Within r²SCAN, hafnium on the molybdenum site in beta-MoGe2 (1/16 substitution) is found to have an energy of substitution of -0.04 eV.